First-principles data

TlCu2InCl6 (R-3) by vdW-DF-cx (remark: without LO-TO splitting) → highest phonon wavenumber at q = 0 (without LO–TO splitting) 265 cm⁻¹
Ba2ScO3F (P4/nmm), -1.6% uniaxial strain along [001] by GGA-PBEsol (remark: without LO-TO splitting) → highest phonon wavenumber at q = 0 (without LO–TO splitting) 600 cm⁻¹
SrAl2C2 (P-3m1) by PET-OMAD-S (machine-learned potential) (remark: without LO-TO splitting) → highest phonon wavenumber at q = 0 (without LO–TO splitting) 543 cm⁻¹
Hg3Mg3Se5Te (P3m1) by GGA-PBEsol (remark: without LO-TO splitting) → highest phonon wavenumber at q = 0 (without LO–TO splitting) 305 cm⁻¹
PbBiO2F (P2_1/m), -0.75% uniaxial strain along [001] by GGA-PBEsol (remark: without LO-TO splitting) → highest phonon wavenumber at q = 0 (without LO–TO splitting) 466 cm⁻¹
Zr4LiCu (Cmmm) by r²SCAN (remark: without LO-TO splitting) → highest phonon wavenumber at q = 0 (without LO–TO splitting) 410 cm⁻¹
YRhIn2 (Cmcm) by HISS (remark: without LO-TO splitting) → highest phonon wavenumber at q = 0 (without LO–TO splitting) 182 cm⁻¹
Rb2PbGeBr6 (R-3), at 3 GPa by r²SCAN (remark: without LO-TO splitting) → highest phonon wavenumber at q = 0 (without LO–TO splitting) 181 cm⁻¹
Tl3TeBr (C2/m), +1.5% biaxial strain in the (100) plane by SevenNet-l3i5 (machine-learned potential) (remark: without LO-TO splitting) → highest phonon wavenumber at q = 0 (without LO–TO splitting) 91 cm⁻¹
YSc2In3 (P4/mmm) by GGA-PBEsol (remark: without LO-TO splitting) → highest phonon wavenumber at q = 0 (without LO–TO splitting) 203 cm⁻¹
K3WO3F3 (R3) by CHGNet 0.3.0 (machine-learned potential) (remark: without LO-TO splitting) → highest phonon wavenumber at q = 0 (without LO–TO splitting) 859 cm⁻¹
Ag2SrCdCl6 (R3) by GGA-PBEsol (remark: without LO-TO splitting) → highest phonon wavenumber at q = 0 (without LO–TO splitting) 243 cm⁻¹